DFT results

bare (0001) surface of α-Al$_2$O$_3$, reaction Al* + 3 HCl(g) + CH3CN(g) → Al vacancy holding 3 H + AlCl3(CH3CN)(g) at a top Al atom (originally bonded to 3 O), A = 1.37 nm² per surface cell | ωB97M-V//r2SCAN+rVV10 (remark: not checked against measurements) | energy of the overall reaction per atom removed -2.48 eV
fluorinated ($\bar{1}$11)-oriented slab of monoclinic HfO$_2$ with 18.3 × 10¹⁴ fluorine atoms per cm², reaction Hf* + 4 F* + 3 CH3COOH(g) → Hf vacancy + HfF(CH3COO)3(g) + 3 HF(g) at a top Hf atom (originally bonded to 6 F; already out on the surface, 6.3 Å from its lattice site), 1.31 nm² supercell with the surface rebuilt | rev-vdW-DF2//r2SCAN+rVV10 (remark: r2SCAN+rVV10 missed its lab check on which materials etch; the last uptake includes an O atom's return to its site; the surface has many rebuilt forms, and lower ones may exist; the surface is metastable, as it has a lower form) | energy of the overall reaction per atom removed 2.34 eV
bulk SrF$_2$ crystal [Fm-3m], etch reaction SrF2(s) + 2 PMe3(g) → SrF2(PMe3)2(g) | HSE06-D3(BJ)//r2SCAN+rVV10 (remark: only r2SCAN+rVV10 has a lab check's verdict) | energy of the overall reaction per atom removed 3.05 eV
ScF3(100) at its fivefold site, reaction Sc* + 3 F* + 2 SiI4(g) → Sc vacancy + ScFI2(g) + 2 SiFI3(g) at a top Sc atom (originally bonded to 5 F), 1.62 nm² cell | rev-vdW-DF2//r2SCAN+rVV10 (remark: r2SCAN+rVV10 missed its lab check on which materials etch; includes a rearrangement of the surface; the vacancy's form may be peculiar to r2SCAN+rVV10) | energy of the overall reaction per atom removed 4.58 eV
bulk CuCl [F-43m], etch reaction CuCl(s) + 2 PMe3(g) → CuCl(PMe3)2(g) | rev-vdW-DF2//r2SCAN+rVV10 (remark: only r2SCAN+rVV10 has a lab check's verdict) | energy of the overall reaction per atom removed -0.91 eV
α-AlF$_3$(01$\bar{1}$2) at its sixfold-coordinated site, reaction Al* + 3 F* + 2 SiBr4(g) → Al vacancy + AlFBr2(g) + 2 SiFBr3(g) at a top Al atom (originally bonded to 6 F), A = 1.92 nm² per surface cell | ωB97M-V//r2SCAN+rVV10 (remark: r2SCAN+rVV10 missed its lab check on which materials etch) | energy of the overall reaction per atom removed 4.89 eV
bulk CoF2 [P42/mnm], etch reaction CoF2(s) + Hhfac(g) → CoF(hfac)(g) + HF(g) | RPBE//r2SCAN+rVV10 (remark: only r2SCAN+rVV10 has a lab check's verdict) | energy of the overall reaction per atom removed 0.89 eV
($\bar{1}$11)-oriented β-ZrF$_4$ surface, reaction Zr* + 4 F* + 2 Ga(NMe2)3(g) → Zr vacancy + ZrF2(NMe2)2(g) + 2 GaF(NMe2)2(g) at a top Zr atom (originally bonded to 6 F), A = 1.80 nm² per surface cell | r2SCAN+rVV10 (remark: this method missed its lab check on which materials etch) | energy of the overall reaction per atom removed 3.59 eV
rutile SnO$_2$(110) fluorinated to a coverage of 9.3 F atoms/nm², reaction Sn* + 4 F* + 2 N2H4(g) → Sn vacancy + SnF4(N2H4)2(g) at a top Sn atom (originally bonded to 5 O and 1 F), A = 1.29 nm² per surface cell | RPBE//r2SCAN+rVV10 (remark: not checked against measurements; sensitive to the slab's thickness) | energy of the overall reaction per atom removed 0.95 eV
bare bixbyite Y2O3(111), reaction Y* + 3 HCl(g) + PEt3(g) → Y vacancy holding 3 H + YCl3(PEt3)(g) at a top Y atom (originally bonded to 5 O), 1.94 nm² cell | rev-vdW-DF2//r2SCAN+rVV10 (remark: not checked against measurements) | energy of the overall reaction per atom removed -1.60 eV
Cl-terminated ($\bar{1}$11) surface of monoclinic HfO$_2$ with 9.2 Cl atoms per nm², reaction Hf* + 4 Cl* + 2 SMe2(g) → Hf vacancy + HfCl4(SMe2)2(g) at a top Hf atom (originally bonded to 4 O and 3 Cl), A = 1.31 nm² per surface cell | HSE06-D3(BJ)//r2SCAN+rVV10 (remark: not checked against measurements; includes the strain of a crowded layer; may include a rearrangement of the surface) | energy of the overall reaction per atom removed 0.22 eV
bulk NiF2 [P42/mnm], etch reaction NiF2(s) + 2 C2H6(g) → Ni(C2H5)2(g) + 2 HF(g) | r2SCAN+rVV10 | energy of the overall reaction per atom removed 5.37 eV
amorphous form of ZrF$_4$, reaction Zr* + 4 F* + 3 Si(CH3)3(OCH3)(g) → Zr vacancy + ZrF(OCH3)3(g) + 3 SiF(CH3)3(g) at a top Zr atom (originally bonded to 6 F), A = 1.39 nm² per surface cell | RPBE//r2SCAN+rVV10 (remark: r2SCAN+rVV10 missed its lab check on which materials etch; one site of one small amorphous model) | energy of the overall reaction per atom removed 0.98 eV
CdF$_2$ (111), reaction Cd* + 2 F* + 2 Zn(C2H5)2(g) → Cd vacancy + Cd(C2H5)2(g) + 2 ZnF(C2H5)(g) at a top Cd atom (originally bonded to 7 F), A = 1.50 nm² per surface cell | HSE06-D3(BJ)//r2SCAN+rVV10 (remark: r2SCAN+rVV10 missed its lab check on which materials etch) | energy of the overall reaction per atom removed 3.26 eV
bulk PdCl$_2$ crystal [Pnnm], etch reaction PdCl2(s) + 2 PEt3(g) → PdCl2(PEt3)2(g) | rev-vdW-DF2//r2SCAN+rVV10 (remark: only r2SCAN+rVV10 has a lab check's verdict) | energy of the overall reaction per atom removed -2.32 eV
bulk PbF$_2$ crystal [Fm-3m], etch reaction PbF2(s) + HBr(g) → PbFBr(g) + HF(g) | ωB97M-V//r2SCAN+rVV10 (remark: only r2SCAN+rVV10 has a lab check's verdict) | energy of the overall reaction per atom removed 1.95 eV
bulk InF$_3$ crystal [R-3c], etch reaction InF3(s) + 2 NMe3(g) → InF3(NMe3)2(g) | r2SCAN+rVV10 | energy of the overall reaction per atom removed 0.43 eV
bulk MgO [Fm-3m], etch reaction MgO(s) + 2 HCl(g) + 2 THF(g) → MgCl2(THF)2(g) + H2O(g) | ωB97M-V//r2SCAN+rVV10 (remark: only r2SCAN+rVV10 has a lab check's verdict) | energy of the overall reaction per atom removed -1.00 eV
bulk MnCl2 [R-3m], etch reaction MnCl2(s) + SMe2(g) → MnCl2(SMe2)(g) | r2SCAN+rVV10 | energy of the overall reaction per atom removed 1.33 eV
amorphous form of HfOF$_2$, reaction Hf* + 4 F* + 2 HCOOH(g) → Hf vacancy + HfF2(HCOO)2(g) + 2 HF(g) at a top Hf atom (originally bonded to 6 F), A = 1.39 nm² per surface cell | rev-vdW-DF2//r2SCAN+rVV10 (remark: r2SCAN+rVV10 missed its lab check on which materials etch; one site of one small amorphous model) | energy of the overall reaction per atom removed 2.70 eV
bulk SnF$_4$ crystal [I4/mmm], etch reaction SnF4(s) + 4 H2(g) → SnH4(g) + 4 HF(g) | r2SCAN+rVV10 | energy of the overall reaction per atom removed 3.69 eV
bare bixbyite Sc2O3(111), reaction Sc* + 3 Hhfac(g) → Sc vacancy holding 3 H + Sc(hfac)3(g) at a top Sc atom (originally bonded to 5 O), 1.67 nm² cell | rev-vdW-DF2//r2SCAN+rVV10 (remark: r2SCAN+rVV10 missed its lab check on which materials etch; the last uptake includes an O atom's return to its site) | energy of the overall reaction per atom removed -1.64 eV
HfF$_4$ ($\bar{1}$11), reaction Hf* + 4 F* + Hacac(g) → Hf vacancy + HfF3(acac)(g) + HF(g) at a top Hf atom (originally bonded to 6 F), A = 1.78 nm² per surface cell | rev-vdW-DF2//r2SCAN+rVV10 (remark: r2SCAN+rVV10 missed its lab check on which materials etch) | energy of the overall reaction per atom removed 2.17 eV
CoCl$_2$ (10$\bar{1}$4), reaction Co* + 2 Cl* + Hdmae(g) → Co vacancy + CoCl(dmae)(g) + HCl(g) (dmae = 2-dimethylaminoethoxide) at a top Co atom (originally bonded to 5 Cl), A = 1.49 nm² per surface cell | ωB97M-V//r2SCAN+rVV10 (remark: r2SCAN+rVV10 missed its lab check on which materials etch; its electronic state is in doubt) | energy of the overall reaction per atom removed 3.07 eV